Simulation summary

According to r2SCAN+rVV10, one Kr atom in a-SnO$_2$ (static, min.-energy site, 1 cell, d(center–nearest atom) = 1.43 Å in pristine glass, min. contact d(Kr···O) = 2.61 Å) (remark: a learned potential made the glass; bonds of the glass change) has a harmonic wavenumber of the guest with the glass held still (highest mode) of 210 cm-1, a harmonic wavenumber of the guest with the glass held still (2nd highest mode) of 110 cm-1 and a harmonic wavenumber of the guest with the glass held still (3rd highest mode) of 80 cm-1.
At the r2SCAN molecular dynamics level, the recoil ejection of N from the surface of β-Si$_3$N$_4$(10$\bar{1}$0) with NH$_2$ and NH coverages of 4.5 and 4.5 nm⁻² (single recoil event of 17.59 eV, N knocked outward at 0° to the surface normal, starting 2.70 Å below the highest atom, 3 N-Si bonds to the substrate, 1.32 nm² supercell at 0 K) shows a rise of the N (at 3.53 fs) of 0.54 Å, a rise of the N (at 7.42 fs) of 1.07 Å, a rise of the N (at 11.32 fs) of 1.50 Å, a rise of the N (at 17.73 fs) of 2.01 Å, a rise of the N (at 26.86 fs) of 2.53 Å and a rise of the N (at 37.25 fs) of 3.04 Å.
According to B3LYP-D4/C-PCM, the intermediate in the aqueous cleavage of the Ge-O bond of Ge(GeH3)(OH)2-OGeH3 (a cluster model of germanium's native oxide) by water (3 further explicit waters, in pure water, associative path; at this point: adduct) has a Ge-O distance (bond to the leaving group) of 2.363 Å.
According to r2SCAN, an In atom (bonded to 5 O at 2.06 to 2.24 Å) in amorphous In-Zn-O with In:Zn = 1:3 (melt-quench model no. 6, without defects) (remark: such values missed their lab check, which had only other elements; a learned potential made the glass) has a quadrupole coupling C_Q of ¹¹⁵In of -220 MHz and a field-gradient asymmetry η of 0.69.
At the rev-vdW-DF2 level, O$_3$ adsorbed on Ir(111) precovered with 1.9 hfac per nm² (1.61 nm² cell, hfac: hexafluoroacetylacetonate) (remark: the layer rearranges into a higher form than its reference, and a lower one may exist; an adsorbed state may be short-lived; it may split as it lands) shows a net Bader charge on the adsorbate of -0.79 e, a work function change on adsorption of 0.08 eV and a highest harmonic wavenumber of the adsorbate of 724 cm-1.
According to r2SCAN+rVV10, Mg/Cu(110) (single adatom) has a distance to the nearest Cu atom (at the easiest hop's saddle) of 2.44 Å, a height above the clean surface's outermost atom (at the easiest hop's saddle) of 1.37 Å, a Bader charge (at the easiest hop's saddle) of 1.26 e and a magnitude of its Hirshfeld spin moment (at the easiest hop's saddle) of 0.00 μB.
At the B3LYP-D4/C-PCM level, the fourth transition state in the aqueous cleavage of the Ge-Ge bond of Ge(OH)F2-GeH3 (a cluster model of germanium) by HF2⁻ (3 further explicit waters, etchant at 1 mol/L, associative path; at this point: 2 H transfers) shows a Ge-Ge distance (bond to the leaving group) of 4.757 Å and a magnitude of the imaginary frequency of 229 cm-1.
At the RPBE//rev-vdW-DF2 level, the dissociation of adsorbed SiBr$_3$I into adsorbed SiBr$_3$ and I on Mo/Si-terminated tetragonal MoSi$_2$(110) (remark: the barrier may be too low, as DFT didn't follow the whole path) shows an activation barrier from the adsorbed reactant of 0.29 eV and an energy of the transition state relative to the gas-phase reactant of -0.86 eV.
At the r2SCAN-D4/SMD//B3LYP-D4 with 12 explicit outer waters level, the aqueous half-reaction [TiF(OH)4(H2O)]⁻ + H⁺ + e⁻ ⇌ [TiF(OH)3(H2O)2]⁻ (remark: the method's mean absolute error on like measurements is 0.30 V) shows a standard reduction potential vs SHE of -0.98 V.
At the transition-state theory on r2SCAN+rVV10 level, the ligand transfer O* + COF2 → O-COF* + F*, which hands F to a top Y atom (originally bonded to 5 O) on pristine bixbyite Y$_2$O$_3$(111) surface (surface area of 1.94 nm² per cell) (remark: not checked against measurements; a higher saddle may lie on the way; the saddle covers only a later part of the step) shows a log10 of the rate constant of crossing the barrier in s⁻¹ (from the adsorbed state, 150 °C) of 4.2, a log10 of the rate constant of crossing the barrier in s⁻¹ (from the adsorbed state, 250 °C) of 6.0 and a log10 of the rate constant of crossing the barrier in s⁻¹ (from the adsorbed state, 350 °C) of 7.3.
According to PBEsol on HSE06 geometries, Cu on La's site in hexagonal La2O3 (P-3m1) (charge +1, spin 1/2, about C1 symmetry, nucleus: O with 5 La at 2.68 to 2.81 Å and 2 O at 2.92 to 2.98 Å, with the most spin) (remark: a lower, rearranged state exists) has an isotropic ¹⁷O hyperfine coupling a of -19.9 MHz, an axial ¹⁷O hyperfine coupling b (A∥ = a + 2b) of -80.5 MHz, a quadrupole coupling eQVzz/h of ¹⁷O of -9.37 MHz and a net spin on the atom (in its Voronoi cell) of 0.574 electrons.
According to r2SCAN, the 180° DW on (010) in o-HfO$_2$ (Pca21) (wall preserving the tetragonal pattern but offsetting the polar layers by half a cell, Δa/a = +1.5% and Δb/b = 0% at right angles to the polar axis) (remark: not checked against measurements) has a wall energy of 332.4 mJ/m², a barrier for the whole wall to move one step (with oxygen staying in its cation tetrahedron) of 23.0 mJ/m² and a change in polarization across the wall (with oxygen staying in its cation tetrahedron) of 97.2 μC/cm².